First-principles data

formula & space group & case & theory & remark & result \\
\hline
Ni3Sn4 & C2/m & - & r2SCAN & not checked against measurements & Fermi surface area (both spin channels included) 21.5 Å⁻²; mean Fermi velocity v_F 6.95 ×10⁵ m/s; Fermi-level DOS per atom 0.380 states/(eV atom) \\
zinc blende AlN with Li on 4.17% of the cation sites and Ta on 4.17% of the cation sites & - & stress-free, one quasi-random Al44Li2Ta2N48 cell & HSE06 on r2SCAN+rVV10 geometries & not checked against measurements & valence band top measured from that of the wurtzite phase, using anion alignment 1.23 eV; conduction band minimum relative to that of the wurtzite phase, anion-aligned -0.61 eV \\